{"compound": "wurtzite GaN", "system": "complex formed by an In substitutional on Ga and a Li interstitial, net charge +1 e", "method": "r²SCAN", "remark": "such values missed their lab check", "initial-state chemical shift of the nitrogen 1s binding energy for one atom 0.1 Å from the centre of the defect, referenced to the perfect lattice [eV]": 0.46, "initial-state chemical shift of the nitrogen 1s binding energy for one atom 3.1 Å from the centre of the defect, referenced to the perfect lattice [eV]": 0.52, "mean initial-state N 1s binding energy shift of 2 atoms at 3.2 Å from the defect centre, relative to the pristine crystal [eV]": 0.57, "mean initial-state N 1s binding energy shift of 2 atoms at 3.3 Å from the defect centre, relative to the pristine crystal [eV]": 0.18, "initial-state chemical shift of the nitrogen 1s binding energy for one atom 3.4 Å from the centre of the defect, referenced to the perfect lattice [eV]": 0.22, "initial-state chemical shift of the nitrogen 1s binding energy for one atom 4.4 Å from the centre of the defect, referenced to the perfect lattice [eV]": 0.54}
{"compound": "h-BN", "system": "complex formed by a Mg substitutional on B and a H interstitial, expt. lattice, Q = 0", "method": "r²SCAN", "remark": "such values missed their lab check", "initial-state chemical shift of the nitrogen 1s binding energy for one atom 1.4 Å from the centre of the defect, referenced to the perfect lattice [eV]": 0.34, "mean initial-state N 1s binding energy shift of 2 atoms at 1.7 Å from the defect centre, relative to the pristine crystal [eV]": -2.15, "initial-state chemical shift of the nitrogen 1s binding energy for one atom 3.2 Å from the centre of the defect, referenced to the perfect lattice [eV]": 1.21, "initial-state chemical shift of the nitrogen 1s binding energy for one atom 3.5 Å from the centre of the defect, referenced to the perfect lattice [eV]": 0.04}